With r2SCAN meta-GGA, we obtain for the Pd impurity in HCP Co at T = 800 K a free energy of solute segregation to grain boundaries of -0.184 eV, an E_seg,min of -0.301 eV and a volume change per solute atom of 5.180 Å^3.
With r²SCAN+rVV10 with HSE06 band edges, we obtain for the tetragonal HfO2 (101)/AgAlTe2 (101) heterojunction a VBO (film relative to the substrate) of -2.97 eV and a CBO (film relative to the substrate) of 1.38 eV.
Calculations on the CuBr (110)/Ge (110) heterojunction with HSE06 hybrid DFT (remark: not checked against measurements) yield a VBO (film relative to the substrate) of -0.97 eV and a CBO (film relative to the substrate) of 0.50 eV. In the lab, the interface of Ge with CuBr shows a valence band offset of 0.7 eV (in size, photoemission) and a conduction band offset of 1.6 eV (CuBr's edge is the higher, photoemission).
With r²SCAN with HSE06 band edges, we obtain for a Ca3Nb/a-SiO2 gate stack (remark: a learned potential made the glass; doubtful) a Schottky barrier to the valence band of 6.209 eV.
With r²SCAN+rVV10 with HSE06 band edges, we obtain for NiAl (110) on GeS (100) (remark: this method failed a lab check: a barrier's change between two metals on one substrate) a Schottky barrier to the conduction band of 1.00 eV and a Schottky barrier to the valence band of 0.69 eV.
Calculations on the PtSi/4H-SiC (000-1) contact with r2SCAN meta-GGA yield an interfacial energy of 1.29 J/m².
With r²SCAN+rVV10, we obtain for InSe (0001) [P63/mmc] on a SnTe (111) substrate a W_sep of 0.20 J/m², a minimum interfacial distance of 3.27 Å and a potential step due to the interface dipole of -0.03 eV.
With r2SCAN meta-GGA, we obtain for the YIn3/H-terminated diamond (111) contact an interfacial energy of -0.28 J/m².
With r²SCAN with HSE06 band edges, we obtain for the Ti3Ir/GaP (001) contact (remark: this method failed its lab check) a Schottky barrier to the conduction band of 1.08 eV and a Schottky barrier to the valence band of 1.15 eV.
Calculations on the InP0.1875As0.8125/GaSb heterojunction, (001) orientation, at the in-plane lattice constant of GaSb with HSE06+SOC yield a CBO (second layer relative to the first layer) of 0.789 eV, a VBO (first layer relative to the second layer) of -0.593 eV, a computed band gap Eg of the first layer of 0.393 eV and a computed band gap Eg of the second layer of 0.589 eV.
Calculations on a-SiO2/largely crystalline HfO2 with a mixed SrO_x–CaO_x layer (75% Sr, 25% Ca) with r2SCAN meta-GGA (remark: a learned potential made the glass) yield a change in threshold voltage of -1.085 V, an increase in total thickness (Δd) of 2.393 Å and an energy per cation with respect to the bulk crystalline oxide of -1.032 eV.
With r²SCAN with HSE06 band edges, we obtain for the CaMg2/GaN (000-1) contact (remark: this method failed its lab check) a Schottky barrier to the conduction band of 0.62 eV and a Schottky barrier to the valence band of 2.53 eV.